With PBEsol, we obtain for ordered CdS0.75Se0.25 in Pmc21 an E_form of -0.6 eV per atom. With HSE06, we obtain for NbCu3 intermetallic in Fm-3m (remark: doubtful: it includes the strain energy of another functional's geometry) an E_form of 0.2 eV per atom. With vdW-DF2, we obtain for Pt5Cu intermetallic in P-62m (remark: doubtful: it includes the strain energy of another functional's geometry) an E_form of 0.1 eV per atom. With LDA, we obtain for Hf4InC2Sb in P-6m2 an E_form of -0.8 eV per atom. Calculations on Ga2TeS in R3m with r2SCAN+D3(BJ) yield an E_form of -0.5 eV per atom. With LDA, we obtain for LiHg2TlS4 in I-42m an E_form of -0.5 eV per atom. With SCAN, we obtain for CaAuBi intermetallic in P63/mmc an E_form of -0.8 eV per atom. With WC, we obtain for Ag2ZnSnS4 (AZTS) in Ama2 an E_form of -0.4 eV per atom.